First-principles data

formula	symmetry	system	method	remark	result
ThCo2Ge2	P4/nmm	spins alternating (110) planes	DFT (LDA)	-	density of states within about 0.2 eV of the Fermi level 0.914 states/eV per atom; energy relative to the ferromagnetic start 0.01 meV per Co atom
Cu2SeI2	Pmmm	using the Cu2SeBr2 cell parameters	DFT (LDA)	-	density of states within about 0.2 eV of the Fermi level 0.784 states/eV per atom
Ga3AsBi2	P3m1	-	DFT (PBEsol)	-	density of states within about 0.2 eV of the Fermi level 0.116 states/eV per atom
Hf3P2S3	P-62m	using the Hf3As2S3 cell parameters	DFT (PBE)	-	density of states within about 0.2 eV of the Fermi level 0.149 states/eV per atom
tetragonal cesium superoxide	-	(001) in-plane biaxial strain of -2.4%	DFT (LDA)	-	density of states within about 0.2 eV of the Fermi level 2.016 states/eV per atom; mean Fermi velocity 1.108 10⁵ m/s; energy relative to the unstrained cell 6.857 meV/atom; mean in-plane stress, positive in tension -2.329 GPa
zirconium ditelluride	-	free-standing 2D crystal, uniaxial strain of +1% parallel to the shortest primitive vector, no Poisson relaxation	MS2	-	density of states within about 0.2 eV of the Fermi level 0.260 states/eV per atom
Co2Au2In3Al3	Pm	-	DFT (r2SCAN)	doubtful	density of states within about 0.2 eV of the Fermi level 0.324 states/eV per atom
V3Se4	C2/m	-	PBE+rVV10L	-	density of states within about 0.2 eV of the Fermi level 0.498 states/eV per atom; spin polarisation near the Fermi level 12.88 %; largest spin moment on one atom 1.702 μB
WTaSe2Te2	P3m1	under an applied pressure of 8 GPa	optB88-vdW	-	density of states within about 0.2 eV of the Fermi level 0.523 states/eV per atom
InAlO3	Pm-3m	using the LaAlO3 cell parameters	revPBE+D3	-	density of states within about 0.2 eV of the Fermi level 0.260 states/eV per atom
Hg3Te2S	P-3m1	using the In3Te2S cell parameters	LAK	doubtful	density of states within about 0.2 eV of the Fermi level 0.486 states/eV per atom
Ga2PSb	P3m1	using the Ga2AsSb cell parameters	AM05	-	density of states within about 0.2 eV of the Fermi level 0.053 states/eV per atom
La2Ni2In	P4/mbm	sheared by +2.25% between the [100] and [001] axes	DFT (PBE)	-	density of states within about 0.2 eV of the Fermi level 0.745 states/eV per atom; energy relative to the unstrained cell 1.209 meV/atom; shear stress 0.789 GPa
PtNiSi	F-43m	under an applied pressure of 20 GPa	DFT (r2SCAN)	-	density of states within about 0.2 eV of the Fermi level 0.517 states/eV per atom; mean Fermi velocity 7.662 10⁵ m/s
InAuP2	P-4m2	-	PBE+D3	-	density of states within about 0.2 eV of the Fermi level 0.230 states/eV per atom; mean Fermi velocity 6.096 10⁵ m/s
CrFeP2	P-3m1	-	DFT (PBEsol)	-	density of states within about 0.2 eV of the Fermi level 0.694 states/eV per atom; mean Fermi velocity 2.261 10⁵ m/s
IrAl2	P4/mmm	-	DFT (PBE)	-	density of states within about 0.2 eV of the Fermi level 0.329 states/eV per atom; mean Fermi velocity 8.354 10⁵ m/s
AuTe2I	Pmma	+3% biaxial strain in the (010) plane	SCAN	doubtful	density of states within about 0.2 eV of the Fermi level 0.126 states/eV per atom
AuPdNi2	I-4m2	-	DFT (PBEsol)	-	density of states within about 0.2 eV of the Fermi level 1.566 states/eV per atom; mean Fermi velocity 2.251 10⁵ m/s; spin polarisation near the Fermi level -75.64 %; largest spin moment on one atom 0.623 μB; Drude plasma energy (mean over directions) 5.386 eV; Drude plasma energy (in the basal plane) 5.450 eV
NbMoCN	P3m1	+1.2% biaxial strain in the (0001) plane	DFT (PBE)	-	density of states within about 0.2 eV of the Fermi level 0.356 states/eV per atom; energy relative to the unstrained cell 5.809 meV/atom; mean in-plane stress, positive in tension 7.019 GPa
CoPtAl	P3m1	-	WC	-	density of states within about 0.2 eV of the Fermi level 0.824 states/eV per atom; mean Fermi velocity 3.289 10⁵ m/s; spin polarisation near the Fermi level -19.80 %; largest spin moment on one atom 0.552 μB
HfVO4	I-4m2	started as I-4m2	DFT (LDA)	-	density of states within about 0.2 eV of the Fermi level 0.537 states/eV per atom; spin polarisation near the Fermi level 88.81 %; largest spin moment on one atom 0.876 μB
B2 rhodium aluminide	Pm-3m	-	DFT (PBE)	-	density of states within about 0.2 eV of the Fermi level 0.270 states/eV per atom; mean Fermi velocity 5.705 10⁵ m/s
SiIn	P6_3mc	-	DFT (PBE)	-	density of states within about 0.2 eV of the Fermi level 0.528 states/eV per atom; mean Fermi velocity 6.931 10⁵ m/s